[PBEsol+D3(BJ)] GaBAsSb (space group Pmm2) (remark: doubtful: it includes the strain energy of another functional's geometry): E_f = 0.22 eV/atom
[r2SCAN meta-GGA] L12 Ni3Cu (remark: doubtful): electronic density of states near the Fermi level (within about 0.2 eV) = 0.893 states/eV per atom, mean Fermi velocity ⟨vF⟩ = 3.524 10⁵ m/s, spin polarisation in the vicinity of the Fermi level = -64.67 %
[DFT (PBE)] Cd3MgS4 (space group R3m, rhombohedral), +2.4% [0001] uniaxial strain (remark: doubtful: the differences between the cells may be largely numerical noise or rounding): electron effective mass m* = 0.17 mₑ
[MACE-MPA-0 (machine-learned potential)] FeSi-type ruthenium monosilicide, biaxial ε∥ = -0.75%, (001) plane: volume = 13.1 A^3/atom
[DFT (PBEsol)] Cu5Fe3 (space group P4mm, tetragonal): volume = 11.3 A^3/atom
[MACE-MPA-0 (machine-learned potential)] VInCd2O6 (space group C2/m, monoclinic) (remark: without LO-TO splitting): highest Γ-point phonon frequency = 716 cm-1
[PET-OMat-S+D3(BJ) (machine-learned potential)] Zn3Mg3STe5 (space group P3m1, trigonal): Voigt–Reuss–Hill shear modulus = 16.13 GPa, Young's modulus (Voigt–Reuss–Hill average) = 43.27 GPa, elastic constant C11 = 69.76 GPa, elastic constant C12 = 38.40 GPa, elastic constant C13 = 27.85 GPa, elastic constant C33 = 81.79 GPa
[DFT (PBEsol)] hcp Pt (space group P63/mmc): electronic density of states near the Fermi level (within about 0.2 eV) = 1.875 states/eV per atom, mean Fermi velocity ⟨vF⟩ = 3.775 10⁵ m/s
[r²SCAN+rVV10] Al2GaAs3 (space group Imm2, orthorhombic): harmonic average of the effective mass of holes over crystal directions = 0.222 mₑ
[r2SCAN meta-GGA] Ru4C (space group Pm-3m): E_f = 0.42 eV/atom
[DFT (PBEsol)] hexagonal lanthanum oxide, biaxial ε∥ = +1.5%, (10-10) plane: lowest Γ-point phonon frequency excluding acoustic modes (imaginary reported as negative) = 101.0 cm-1, ⟨ε∞⟩ = 4.842, isotropically averaged refractive index n(λ → ∞) = 2.200 [expt.: unstrained La2O3 (P-3m1): electronic permittivity 4 (from refractive index squared), refractive index 2.03 (at 589 nm, only one index listed)]
[DFT-LDA] W2NbCN2 (space group P-6m2, hexagonal), +1.2% [0001] uniaxial strain: volume = 10.3 A^3/atom
[DFT (PBE)] lithium thiophosphate (Li3PS4) (space group I-42m, tetragonal), under 2.5 GPa pressure: volume = 18.7 A^3/atom
[DFT (PBEsol)] CsCuO (space group Cmcm): calculated Eg = 1.10 eV
[DFT (PBEsol)] bismuth sulfide (Bi2S3), free-standing 2D crystal: calculated Eg (direct) = 1.514 eV
[DFT (PBE)] NbTaNa2O6 (space group P4/mmm, tetragonal) (remark: without LO-TO splitting): highest Γ-point phonon frequency = 856 cm-1
[DFT (PBEsol)] Cd2SSe (space group R3m, rhombohedral): volume = 26.3 A^3/atom
[PET-OMAD-S (machine-learned potential)] Cd2Mg (space group Fd-3m, cubic) (remark: without LO-TO splitting): highest Γ-point phonon frequency = 227 cm-1
[DFT (PBE)] Nb2AgLiO6 (space group R3, rhombohedral), +3.6% equibiaxial strain in (0001), other strain components zero (remark: doubtful): harmonic average of the effective mass of holes over crystal directions = 3.102 mₑ
[DFT (PBE)] SnSi4C5 (space group P3m1, trigonal): volume = 11.6 A^3/atom
[DFT (PBE)] Al2NP (space group P3m1, trigonal), biaxial ε∥ = -1.5%, (10-10) plane: cell length c = 5.707 Å, mass density = 2.743 g/cm^3, mean nearest-neighbour distance = 2.022 Å, shortest Al–X distance (X in the first shell) = 1.895 Å, largest Al–ligand distance in the first coordination shell = 2.089 Å, strain component in the direction normal to (10-10) = 1.067 %
[rigid-ion Morse (force field)] Ti2ZrSr3O9 (space group Cmmm, orthorhombic) (remark: without LO-TO splitting): highest Γ-point phonon frequency = 998 cm-1
[DFT (PBE)] Zr2GeSiO8 (space group I-4, tetragonal): volume = 10.4 A^3/atom
[DFT (PBE)] hexagonal-diamond germanium (remark: doubtful): elastic constant C44 = 35.25 GPa, Poisson's ratio (Hill) = 0.207, HV (empirical estimate) = 6.644 GPa, isotropic aggregate VP = 4.857 km s⁻¹, S-wave velocity of the polycrystalline material = 2.953 km s⁻¹, Debye temperature (elastic) = 337.2 K [expt.: Ge (Fd-3m): Poisson's ratio 0.26 (296 K), longitudinal speed of sound 5.41 km/s, transverse speed of sound 3.18 km/s (298 K, quasi-isotropic); Ge (diamond, Fd-3m): Knoop hardness 780 kgf/mm² (300 K), Debye temperature 370 K (0 K)]